Relaxed structures from a DFT study of Ni substituting for Cu at the coincidence interface of Al-terminated θ-CuAl2(001) with Ta-terminated WC-type TaN(0001)

They can include metastable forms and reference structures, such as a clean host or a free molecule. Learned potentials proposed many of the starting structures, and made any amorphous part.

A slab (Al62Cu30N45NiTa60), relaxed in r2SCAN with the first 48 atoms held:
198
Lattice="6.0007 6.0007 0 -12.0015 6.0007 0 0 0 35.52" pbc="T T F"
N 1.68 2.054 13.746
N -9.531 5.256 13.701
N -1.928 5.659 13.749
N 5.671 6.046 13.747
N -4.745 6.469 13.737
N -7.523 7.259 13.728
N -5.535 9.249 13.729
N -1.137 2.862 13.8
N -3.934 3.651 13.75
N 3.668 4.057 13.757
N -6.737 4.447 13.77
N 0.883 4.844 13.791
N 2.879 6.842 13.792
N 0.071 7.654 13.776
N -2.721 8.462 13.771
Ta -2.366 4.076 15.233
Ta -5.137 4.861 15.187
Ta -7.973 5.676 15.172
Ta -0.339 6.023 15.22
Ta -10.721 6.429 15.155
Ta -3.154 6.846 15.186
Ta 1.687 8.048 15.224
Ta -8.712 8.436 15.191
Ta -3.969 9.682 15.174
Ta -6.727 10.421 15.196
Ta -1.525 1.22 15.271
Ta 0.488 3.234 15.269
Ta 2.478 5.23 15.32
Ta -5.948 7.657 15.251
Ta -1.124 8.832 15.311
Cu -6.841 4.748 17.242
Cu -3.059 8.53 17.239
Cu -9.945 7.494 17.337
Cu -5.804 11.642 17.342
Cu -2.603 2.602 17.419
Cu -0.912 4.29 17.423
Al -4.739 3.614 17.632
Al -9.335 5.018 17.601
Al -1.927 6.425 17.613
Al -4.758 6.456 17.589
Al 0.818 6.852 17.598
Al -8.035 9.699 17.561
Al -7.471 7.071 17.698
Al -5.394 9.16 17.7
Al -0.283 1.967 17.804
Al 1.44 4.119 17.8
Al 3.557 6.237 17.795
Al -1.16 8.836 18.72
Ta -1.534 1.257 6.513
Ta 0.467 3.257 6.513
Ta -2.331 4.054 6.514
Ta -5.13 4.853 6.507
Ta 2.467 5.257 6.514
Ta -7.932 5.655 6.5
Ta -0.331 6.055 6.515
Ta -10.735 6.458 6.503
Ta -3.13 6.854 6.507
Ta -5.932 7.655 6.5
Ta 1.67 8.055 6.515
Ta -8.734 8.458 6.504
Ta -1.129 8.854 6.508
Ta -3.931 9.655 6.5
Ta -6.734 10.458 6.504
N 1.665 2.059 7.98
N -1.133 2.856 7.989
N -3.932 3.654 7.987
N 3.666 4.059 7.981
N -6.732 4.454 7.979
N 0.868 4.857 7.99
N -9.534 5.257 7.973
N -1.931 5.655 7.987
N 5.665 6.059 7.98
N -4.732 6.455 7.978
N 2.868 6.856 7.99
N -7.534 7.258 7.973
N 0.069 7.655 7.988
N -2.731 8.455 7.979
N -5.534 9.258 7.973
Ta -1.528 1.251 9.416
Ta 0.472 3.252 9.415
Ta -2.326 4.05 9.414
Ta -5.126 4.849 9.405
Ta 2.473 5.251 9.417
Ta -7.927 5.65 9.396
Ta -0.326 6.05 9.416
Ta -10.729 6.452 9.399
Ta -3.125 6.85 9.405
Ta -5.927 7.651 9.397
Ta 1.674 8.05 9.416
Ta -8.729 8.452 9.401
Ta -1.125 8.849 9.409
Ta -3.926 9.65 9.396
Ta -6.729 10.452 9.401
N -9.531 5.253 10.846
N 1.668 2.058 10.859
N -1.13 2.853 10.879
N -3.93 3.651 10.87
N 3.667 4.057 10.863
N -6.73 4.449 10.861
N 0.871 4.853 10.88
N -1.928 5.653 10.87
N 5.666 6.056 10.86
N -4.731 6.454 10.858
N 2.871 6.853 10.88
N -7.53 7.255 10.851
N 0.07 7.653 10.875
N -2.726 8.454 10.861
N -5.531 9.254 10.851
Ta -1.529 1.252 12.337
Ta 0.471 3.251 12.336
Ta -2.327 4.05 12.325
Ta -5.129 4.849 12.31
Ta 2.473 5.251 12.34
Ta -7.926 5.649 12.295
Ta -0.324 6.051 12.329
Ta -10.73 6.453 12.293
Ta -3.126 6.852 12.31
Ta -5.928 7.652 12.303
Ta 1.673 8.048 12.329
Ta -8.728 8.453 12.305
Ta -1.126 8.85 12.333
Ta -3.925 9.65 12.295
Ta -6.73 10.452 12.306
Cu -3.774 1.97 19.348
Cu -9.143 8.394 19.319
Cu -6.732 10.836 19.298
Cu -0.324 5.445 19.372
Cu -6.33 5.255 19.453
Cu -3.544 7.996 19.458
Al -2.29 3.95 19.859
Al -10.62 6.298 19.884
Al -1.502 1.153 20.37
Al 0.53 3.174 20.4
Al -5.459 9.149 20.629
Al -2.674 10.334 20.625
Al -5.526 3.131 20.725
Al 3.386 4.298 20.682
Al -4.248 5.953 20.671
Al 1.53 6.126 20.747
Al -7.387 7.201 20.663
Al -1.464 7.206 20.77
Cu -9.503 8.093 21.645
Cu -6.415 11.227 21.614
Cu -3.455 2.197 21.722
Cu -0.548 5.128 21.754
Cu -6.5 5.17 21.829
Cu -3.502 8.159 21.854
Al 0.442 1.262 22.751
Al -7.449 9.155 22.84
Al -1.457 3.144 22.944
Al -4.385 4.232 22.852
Al 1.53 4.176 22.891
Al 3.473 6.146 22.871
Al -8.567 6.073 22.967
Al -2.544 6.123 23.024
Al -5.549 7.235 23
Al 0.436 7.172 23.029
Al -1.488 9.105 22.989
Al -4.484 10.161 23.046
Cu -6.518 11.237 24.016
Cu -3.53 2.222 24.115
Cu -9.469 8.169 24.072
Cu -6.367 5.081 24.214
Cu -0.488 5.157 24.254
Cu -3.551 8.177 24.344
Cu -5.96 8.993 24.902
Al -10.532 6.19 25.087
Al -1.466 1.139 25.23
Al 0.556 3.064 25.168
Al 3.651 4.129 25.32
Al -8.506 4.286 25.283
Al 1.648 5.975 25.316
Al -7.559 7.07 25.306
Al -4.197 4.46 25.512
Al -0.114 8.548 25.476
Cu -1.908 3.594 25.583
Al -2.144 6.575 25.62
Al -4.929 7.024 26.165
Cu -3.678 2.065 26.471
Ni -6.277 11.258 26.543
Cu -6.402 5.067 26.601
Cu -9.429 7.932 26.688
Cu -4.321 9.369 26.74
Al -0.433 4.926 27.006
Al 0.148 1.628 27.446
Al -6.834 9.075 27.379
Al 1.967 4.066 27.522
Al 3.82 6.038 27.623
Al -10.126 5.604 27.663
Al -2.965 5.284 27.922
Al -1.141 7.367 28.042
Al -2.071 9.891 27.983
Al -5.107 3.345 28.088
Al 1.329 6.61 28.137
Al -7.746 6.688 28.093
Al -2.061 2.849 28.163
Al -3.733 7.787 28.551
Al -5.468 5.803 28.948

A slab (Al62Cu30N45NiTa60), relaxed in r2SCAN with the first 48 atoms held:
198
Lattice="6.0007 6.0007 0 -12.0015 6.0007 0 0 0 35.52" pbc="T T F"
N 1.68 2.054 13.746
N -9.531 5.256 13.701
N -1.928 5.659 13.749
N 5.671 6.046 13.747
N -4.745 6.469 13.737
N -7.523 7.259 13.728
N -5.535 9.249 13.729
N -1.137 2.862 13.8
N -3.934 3.651 13.75
N 3.668 4.057 13.757
N -6.737 4.447 13.77
N 0.883 4.844 13.791
N 2.879 6.842 13.792
N 0.071 7.654 13.776
N -2.721 8.462 13.771
Ta -2.366 4.076 15.233
Ta -5.137 4.861 15.187
Ta -7.973 5.676 15.172
Ta -0.339 6.023 15.22
Ta -10.721 6.429 15.155
Ta -3.154 6.846 15.186
Ta 1.687 8.048 15.224
Ta -8.712 8.436 15.191
Ta -3.969 9.682 15.174
Ta -6.727 10.421 15.196
Ta -1.525 1.22 15.271
Ta 0.488 3.234 15.269
Ta 2.478 5.23 15.32
Ta -5.948 7.657 15.251
Ta -1.124 8.832 15.311
Cu -6.841 4.748 17.242
Cu -3.059 8.53 17.239
Cu -9.945 7.494 17.337
Cu -5.804 11.642 17.342
Cu -2.603 2.602 17.419
Cu -0.912 4.29 17.423
Al -4.739 3.614 17.632
Al -9.335 5.018 17.601
Al -1.927 6.425 17.613
Al -4.758 6.456 17.589
Al 0.818 6.852 17.598
Al -8.035 9.699 17.561
Al -7.471 7.071 17.698
Al -5.394 9.16 17.7
Al -0.283 1.967 17.804
Al 1.44 4.119 17.8
Al 3.557 6.237 17.795
Al -1.16 8.836 18.72
Ta -1.534 1.257 6.514
Ta 0.467 3.257 6.513
Ta -2.331 4.054 6.514
Ta -5.13 4.853 6.507
Ta 2.467 5.257 6.514
Ta -7.932 5.655 6.5
Ta -0.331 6.055 6.515
Ta -10.735 6.458 6.503
Ta -3.13 6.854 6.507
Ta -5.932 7.655 6.5
Ta 1.669 8.055 6.515
Ta -8.734 8.458 6.504
Ta -1.129 8.854 6.508
Ta -3.931 9.655 6.5
Ta -6.734 10.458 6.504
N 1.665 2.059 7.98
N -1.133 2.856 7.989
N -3.932 3.654 7.987
N 3.665 4.059 7.981
N -6.732 4.454 7.979
N 0.868 4.857 7.99
N -9.534 5.257 7.973
N -1.931 5.655 7.987
N 5.665 6.059 7.98
N -4.732 6.455 7.978
N 2.868 6.856 7.99
N -7.534 7.257 7.973
N 0.069 7.655 7.988
N -2.731 8.455 7.979
N -5.534 9.258 7.973
Ta -1.528 1.251 9.416
Ta 0.472 3.252 9.415
Ta -2.326 4.05 9.414
Ta -5.126 4.849 9.405
Ta 2.473 5.251 9.417
Ta -7.927 5.65 9.396
Ta -0.326 6.05 9.416
Ta -10.729 6.452 9.399
Ta -3.125 6.85 9.405
Ta -5.927 7.651 9.397
Ta 1.674 8.05 9.416
Ta -8.729 8.452 9.401
Ta -1.125 8.849 9.409
Ta -3.926 9.65 9.396
Ta -6.729 10.452 9.401
N -9.531 5.253 10.846
N 1.668 2.058 10.859
N -1.13 2.853 10.879
N -3.93 3.651 10.87
N 3.667 4.057 10.863
N -6.73 4.449 10.861
N 0.871 4.853 10.88
N -1.928 5.653 10.87
N 5.666 6.056 10.86
N -4.731 6.454 10.858
N 2.871 6.853 10.88
N -7.53 7.255 10.851
N 0.07 7.653 10.875
N -2.726 8.454 10.862
N -5.531 9.254 10.851
Ta -1.529 1.252 12.337
Ta 0.471 3.251 12.336
Ta -2.327 4.05 12.325
Ta -5.129 4.849 12.31
Ta 2.473 5.251 12.34
Ta -7.926 5.649 12.295
Ta -0.324 6.051 12.329
Ta -10.73 6.453 12.293
Ta -3.126 6.852 12.31
Ta -5.928 7.652 12.303
Ta 1.673 8.048 12.329
Ta -8.728 8.453 12.305
Ta -1.126 8.85 12.333
Ta -3.925 9.65 12.295
Ta -6.73 10.452 12.306
Cu -3.773 1.965 19.348
Cu -9.143 8.399 19.313
Cu -6.729 10.841 19.3
Cu -6.309 5.257 19.443
Cu -0.331 5.453 19.377
Cu -3.544 8.003 19.464
Al -2.284 3.942 19.855
Al -10.62 6.3 19.877
Al -1.503 1.154 20.374
Al 0.53 3.184 20.397
Al -7.388 7.202 20.646
Al -5.458 9.158 20.636
Al -2.682 10.324 20.615
Al -5.519 3.129 20.723
Al 3.38 4.308 20.672
Al -4.233 5.95 20.671
Al 1.527 6.13 20.754
Al -1.463 7.214 20.784
Cu -9.511 8.088 21.628
Cu -6.42 11.234 21.623
Cu -3.451 2.196 21.725
Cu -0.543 5.136 21.766
Cu -6.502 5.169 21.805
Cu -3.511 8.153 21.865
Al 0.434 1.271 22.762
Al -4.378 4.235 22.848
Al -7.442 9.16 22.814
Al 1.536 4.177 22.891
Al -8.579 6.06 22.932
Al 3.476 6.154 22.888
Al -1.461 3.161 22.957
Al -2.538 6.127 23.045
Al -5.557 7.227 22.99
Al 0.435 7.191 23.044
Al -1.506 9.109 22.971
Al -4.497 10.147 23.071
Cu -9.457 8.159 24.042
Cu -6.52 11.25 24.041
Cu -3.536 2.238 24.121
Cu -6.375 5.071 24.169
Cu -0.472 5.165 24.267
Cu -3.563 8.16 24.38
Cu -6.005 8.956 24.892
Al -10.504 6.215 25.084
Al -1.464 1.199 25.246
Al 0.566 3.059 25.172
Al 3.604 4.107 25.265
Al -8.515 4.308 25.27
Al 1.657 5.994 25.324
Al -7.571 6.989 25.296
Al -4.267 4.449 25.53
Al -0.214 8.588 25.486
Cu -1.956 3.679 25.584
Al -2.182 6.529 25.669
Al -5.01 6.973 26.184
Cu -3.664 2.074 26.48
Cu -6.263 11.17 26.549
Ni -6.422 5.009 26.558
Cu -9.386 7.937 26.683
Cu -4.346 9.325 26.728
Al -0.398 4.902 27.015
Al -6.925 8.966 27.351
Al 0.239 1.655 27.479
Al 2.027 4.087 27.509
Al 3.826 6.1 27.643
Al -10.085 5.584 27.676
Al -2.047 9.81 27.864
Al -5.187 3.325 28.011
Al -2.943 5.198 27.968
Al -7.709 6.568 28.041
Al 1.332 6.619 28.132
Al -1.144 7.286 28.108
Al -1.999 2.809 28.151
Al -3.714 7.727 28.501
Al -5.441 5.762 28.886

A slab (Al62Cu30N45NiTa60), relaxed in r2SCAN with the first 48 atoms held:
198
Lattice="6.0007 6.0007 0 -12.0015 6.0007 0 0 0 35.52" pbc="T T F"
N 1.68 2.054 13.746
N -9.531 5.256 13.701
N -1.928 5.659 13.749
N 5.671 6.046 13.747
N -4.745 6.469 13.737
N -7.523 7.259 13.728
N -5.535 9.249 13.729
N -1.137 2.862 13.8
N -3.934 3.651 13.75
N 3.668 4.057 13.757
N -6.737 4.447 13.77
N 0.883 4.844 13.791
N 2.879 6.842 13.792
N 0.071 7.654 13.776
N -2.721 8.462 13.771
Ta -2.366 4.076 15.233
Ta -5.137 4.861 15.187
Ta -7.973 5.676 15.172
Ta -0.339 6.023 15.22
Ta -10.721 6.429 15.155
Ta -3.154 6.846 15.186
Ta 1.687 8.048 15.224
Ta -8.712 8.436 15.191
Ta -3.969 9.682 15.174
Ta -6.727 10.421 15.196
Ta -1.525 1.22 15.271
Ta 0.488 3.234 15.269
Ta 2.478 5.23 15.32
Ta -5.948 7.657 15.251
Ta -1.124 8.832 15.311
Cu -6.841 4.748 17.242
Cu -3.059 8.53 17.239
Cu -9.945 7.494 17.337
Cu -5.804 11.642 17.342
Cu -2.603 2.602 17.419
Cu -0.912 4.29 17.423
Al -4.739 3.614 17.632
Al -9.335 5.018 17.601
Al -1.927 6.425 17.613
Al -4.758 6.456 17.589
Al 0.818 6.852 17.598
Al -8.035 9.699 17.561
Al -7.471 7.071 17.698
Al -5.394 9.16 17.7
Al -0.283 1.967 17.804
Al 1.44 4.119 17.8
Al 3.557 6.237 17.795
Al -1.16 8.836 18.72
Ta -1.534 1.256 6.514
Ta 0.467 3.257 6.513
Ta -2.331 4.054 6.514
Ta -5.13 4.853 6.507
Ta 2.467 5.257 6.514
Ta -7.932 5.655 6.5
Ta -0.33 6.055 6.515
Ta -10.735 6.457 6.503
Ta -3.13 6.854 6.507
Ta -5.932 7.655 6.5
Ta 1.669 8.055 6.515
Ta -8.734 8.458 6.504
Ta -1.129 8.854 6.508
Ta -3.931 9.655 6.5
Ta -6.734 10.458 6.504
N 1.665 2.059 7.98
N -1.133 2.856 7.989
N -3.932 3.654 7.987
N 3.666 4.058 7.981
N -6.732 4.454 7.979
N 0.868 4.856 7.99
N -9.534 5.257 7.973
N -1.931 5.655 7.987
N 5.665 6.058 7.98
N -4.732 6.455 7.978
N 2.867 6.856 7.99
N -7.534 7.257 7.973
N 0.069 7.655 7.988
N -2.731 8.455 7.979
N -5.534 9.257 7.973
Ta -1.528 1.251 9.416
Ta 0.472 3.252 9.415
Ta -2.326 4.049 9.414
Ta -5.126 4.849 9.405
Ta 2.473 5.251 9.417
Ta -7.927 5.65 9.396
Ta -0.326 6.05 9.416
Ta -10.729 6.452 9.399
Ta -3.125 6.85 9.405
Ta -5.927 7.65 9.397
Ta 1.674 8.05 9.416
Ta -8.729 8.452 9.401
Ta -1.125 8.849 9.409
Ta -3.927 9.65 9.396
Ta -6.729 10.452 9.401
N -9.531 5.253 10.846
N 1.668 2.058 10.859
N -1.13 2.853 10.879
N -3.93 3.651 10.87
N 3.667 4.057 10.863
N -6.73 4.449 10.861
N 0.871 4.853 10.88
N -1.928 5.653 10.87
N 5.666 6.056 10.86
N -4.731 6.454 10.858
N 2.87 6.853 10.88
N -7.53 7.255 10.851
N 0.07 7.653 10.875
N -2.726 8.453 10.861
N -5.532 9.254 10.851
Ta -1.528 1.252 12.337
Ta 0.471 3.252 12.336
Ta -2.327 4.05 12.325
Ta -5.129 4.849 12.311
Ta 2.473 5.251 12.339
Ta -7.926 5.649 12.295
Ta -0.324 6.051 12.329
Ta -10.73 6.453 12.293
Ta -3.126 6.852 12.311
Ta -5.928 7.651 12.303
Ta 1.673 8.048 12.329
Ta -8.728 8.453 12.305
Ta -1.126 8.85 12.333
Ta -3.925 9.65 12.295
Ta -6.73 10.452 12.306
Cu -3.763 1.973 19.337
Cu -9.174 8.4 19.327
Cu -6.724 10.862 19.329
Cu -6.32 5.274 19.444
Cu -0.33 5.445 19.372
Cu -3.568 8.026 19.45
Al -2.311 3.968 19.866
Al -10.625 6.295 19.891
Al -1.491 1.147 20.397
Al 0.516 3.182 20.403
Al -2.682 10.337 20.613
Al -5.506 3.155 20.7
Al 3.413 4.261 20.714
Al -4.229 5.944 20.667
Al 1.585 6.098 20.684
Al -7.444 7.192 20.658
Al -1.463 7.219 20.744
Al -5.488 9.159 20.651
Cu -3.445 2.206 21.706
Cu -9.559 8.073 21.654
Cu -6.452 11.204 21.712
Cu -6.517 5.167 21.809
Cu -0.498 5.166 21.765
Cu -3.499 8.193 21.83
Al 0.383 1.244 22.822
Al -5.612 7.295 22.835
Al -1.488 3.206 22.929
Al -4.402 4.244 22.877
Al 1.574 4.207 22.876
Al 3.495 6.162 22.888
Al 0.503 7.226 22.891
Al -7.532 9.17 22.944
Al -8.591 6.056 22.957
Al -2.534 6.142 22.959
Al -1.48 9.11 22.991
Al -4.551 10.133 23.089
Cu -3.567 2.231 24.147
Cu -9.538 8.102 24.084
Cu -6.482 5.099 24.188
Cu -0.462 5.32 24.239
Cu -3.491 8.151 24.317
Cu -6.595 11.18 24.273
Al -10.456 6.005 25.049
Cu -5.999 8.884 24.954
Al 0.495 3.152 25.097
Al -1.473 1.269 25.173
Al 1.88 5.949 25.257
Al -5.105 6.669 25.389
Al -2.486 10.205 25.357
Cu -1.936 3.718 25.505
Al 3.554 3.814 25.506
Al -0.108 7.85 25.463
Al -4.428 4.143 25.577
Al -7.827 6.998 25.62
Al -2.507 6.243 25.67
Cu -10.05 7.908 26.65
Cu -3.454 2.053 26.659
Cu -6.531 5.091 26.679
Al -0.342 5.168 26.778
Al -3.861 8.526 26.938
Cu 0.071 0.346 27.04
Ni -6.091 7.662 27.315
Al -6.188 10.02 27.264
Al -9.617 5.588 27.545
Al 3.753 5.913 27.479
Al -0.633 2.557 27.616
Al 1.842 4.056 27.806
Al -5.396 3.234 27.906
Al -2.68 4.21 27.904
Al -4.48 6.05 28.036
Al -1.484 7.259 27.955
Al 1.24 6.666 28.183
Al -8.206 8.339 28.172
Al -1.956 9.782 28.396
Al -7.012 6.114 29.028

A slab (Al62Cu31N45Ta60), relaxed in r2SCAN with the first 48 atoms held:
198
Lattice="6.0007 6.0007 0 -12.0015 6.0007 0 0 0 35.52" pbc="T T F"
N 1.68 2.054 13.746
N -9.531 5.256 13.701
N -1.928 5.659 13.749
N 5.671 6.046 13.747
N -4.745 6.469 13.737
N -7.523 7.259 13.728
N -5.535 9.249 13.729
N -1.137 2.862 13.8
N -3.934 3.651 13.75
N 3.668 4.057 13.757
N -6.737 4.447 13.77
N 0.883 4.844 13.791
N 2.879 6.842 13.792
N 0.071 7.654 13.776
N -2.721 8.462 13.771
Ta -2.366 4.076 15.233
Ta -5.137 4.861 15.187
Ta -7.973 5.676 15.172
Ta -0.339 6.023 15.22
Ta -10.721 6.429 15.155
Ta -3.154 6.846 15.186
Ta 1.687 8.048 15.224
Ta -8.712 8.436 15.191
Ta -3.969 9.682 15.174
Ta -6.727 10.421 15.196
Ta -1.525 1.22 15.271
Ta 0.488 3.234 15.269
Ta 2.478 5.23 15.32
Ta -5.948 7.657 15.251
Ta -1.124 8.832 15.311
Cu -6.841 4.748 17.242
Cu -3.059 8.53 17.239
Cu -9.945 7.494 17.337
Cu -5.804 11.642 17.342
Cu -2.603 2.602 17.419
Cu -0.912 4.29 17.423
Al -4.739 3.614 17.632
Al -9.335 5.018 17.601
Al -1.927 6.425 17.613
Al -4.758 6.456 17.589
Al 0.818 6.852 17.598
Al -8.035 9.699 17.561
Al -7.471 7.071 17.698
Al -5.394 9.16 17.7
Al -0.283 1.967 17.804
Al 1.44 4.119 17.8
Al 3.557 6.237 17.795
Al -1.16 8.836 18.72
Ta -1.534 1.257 6.513
Ta 0.467 3.257 6.513
Ta -2.331 4.054 6.514
Ta -5.13 4.853 6.507
Ta 2.467 5.257 6.514
Ta -7.932 5.655 6.5
Ta -0.331 6.055 6.515
Ta -10.735 6.457 6.503
Ta -3.13 6.854 6.507
Ta -5.932 7.655 6.5
Ta 1.669 8.055 6.515
Ta -8.734 8.458 6.504
Ta -1.129 8.854 6.508
Ta -3.931 9.655 6.5
Ta -6.734 10.458 6.504
N 1.665 2.059 7.98
N -1.133 2.856 7.989
N -3.932 3.654 7.987
N 3.665 4.058 7.981
N -6.732 4.454 7.979
N 0.868 4.856 7.99
N -9.534 5.257 7.973
N -1.931 5.655 7.987
N 5.665 6.059 7.98
N -4.732 6.455 7.978
N 2.868 6.856 7.99
N -7.534 7.257 7.973
N 0.069 7.655 7.988
N -2.731 8.455 7.979
N -5.534 9.258 7.973
Ta -1.528 1.251 9.416
Ta 0.472 3.252 9.415
Ta -2.326 4.049 9.414
Ta -5.126 4.849 9.405
Ta 2.473 5.251 9.417
Ta -7.927 5.65 9.396
Ta -0.326 6.05 9.416
Ta -10.729 6.452 9.398
Ta -3.126 6.85 9.405
Ta -5.927 7.65 9.397
Ta 1.674 8.05 9.416
Ta -8.729 8.452 9.401
Ta -1.125 8.849 9.409
Ta -3.927 9.65 9.396
Ta -6.729 10.452 9.401
N -9.531 5.253 10.846
N 1.668 2.058 10.859
N -1.13 2.853 10.879
N -3.93 3.651 10.87
N 3.667 4.057 10.863
N -6.73 4.449 10.861
N 0.871 4.853 10.88
N -1.928 5.653 10.87
N 5.666 6.056 10.86
N -4.731 6.454 10.858
N 2.87 6.853 10.88
N -7.53 7.255 10.851
N 0.07 7.653 10.875
N -2.726 8.454 10.861
N -5.532 9.254 10.851
Ta -1.528 1.252 12.337
Ta 0.471 3.251 12.336
Ta -2.327 4.05 12.325
Ta -5.129 4.849 12.311
Ta 2.473 5.251 12.339
Ta -7.926 5.649 12.295
Ta -0.324 6.051 12.329
Ta -10.73 6.453 12.293
Ta -3.126 6.852 12.31
Ta -5.928 7.652 12.303
Ta 1.672 8.048 12.329
Ta -8.728 8.453 12.305
Ta -1.126 8.85 12.333
Ta -3.925 9.65 12.295
Ta -6.73 10.452 12.306
Cu -3.762 1.971 19.333
Cu -9.17 8.395 19.327
Cu -6.721 10.852 19.327
Cu -6.321 5.271 19.446
Cu -0.331 5.443 19.37
Cu -3.562 8.018 19.454
Al -2.309 3.964 19.866
Al -10.624 6.29 19.886
Al -1.487 1.142 20.39
Al 0.516 3.178 20.401
Al -5.483 9.149 20.65
Al -2.682 10.332 20.62
Al -5.5 3.154 20.699
Al 3.413 4.257 20.712
Al -4.231 5.939 20.673
Al 1.587 6.095 20.676
Al -7.44 7.185 20.663
Al -1.457 7.217 20.749
Cu -3.439 2.202 21.699
Cu -9.558 8.067 21.651
Cu -6.447 11.197 21.703
Cu -6.513 5.16 21.817
Cu -0.495 5.161 21.763
Cu -3.495 8.186 21.837
Al 0.385 1.234 22.819
Al -5.607 7.289 22.847
Al -1.483 3.202 22.925
Al -4.403 4.236 22.882
Al 1.574 4.202 22.872
Al 3.5 6.158 22.881
Al 0.512 7.217 22.886
Al -7.53 9.162 22.943
Al -8.598 6.045 22.956
Al -2.53 6.13 22.964
Al -1.472 9.099 23.003
Al -4.551 10.124 23.096
Cu -3.554 2.225 24.134
Cu -9.544 8.098 24.075
Cu -6.483 5.091 24.205
Cu -0.449 5.308 24.24
Cu -6.593 11.172 24.249
Cu -3.491 8.137 24.326
Cu -5.989 8.886 24.978
Al 0.502 3.142 25.097
Al -10.474 6.002 25.065
Al -1.456 1.258 25.174
Al 1.893 5.946 25.248
Al -2.496 10.208 25.346
Al -5.096 6.653 25.399
Al -0.111 7.834 25.449
Cu -1.933 3.712 25.5
Al 3.57 3.811 25.504
Al -4.441 4.135 25.58
Al -7.828 7.009 25.559
Al -2.501 6.228 25.676
Cu -3.463 2.051 26.635
Cu -10.014 7.916 26.637
Cu -6.573 5.116 26.719
Al -0.322 5.15 26.784
Al -3.833 8.513 26.942
Cu 0.121 0.344 27.099
Al -6.247 10.03 27.305
Cu -6.101 7.66 27.383
Al -9.523 5.614 27.549
Al 3.777 5.971 27.488
Al -0.613 2.554 27.615
Al 1.91 4.063 27.801
Al -5.42 3.213 27.888
Al -2.678 4.19 27.894
Al -1.468 7.239 27.954
Al -4.504 5.994 28.116
Al 1.26 6.659 28.18
Al -8.272 8.221 28.321
Al -1.971 9.74 28.467
Al -7.025 6.056 29.205
